Computed values

When FrBiBr6 in R-3 is calculated with rVV10, the computed energy band gap is 0.0 eV.
We ran SevenNet-0 (machine-learned potential) on V2Pt3Zn in P4/mmm and found that its average volume per atom is 15 Å³/atom.
We ran PET-OMat-S (machine-learned potential) on Mn2OSe in I-42d (remark: not the ground state; without LO-TO splitting) and found that its highest phonon wavenumber at q = 0 (without LO–TO splitting) is 412 cm^-1.
We ran PBEsol on MgSiP2 in Pna21 and found that its frequency of the lowest Γ-point optical mode (negative values denote imaginary frequencies) is 85.68 cm^-1.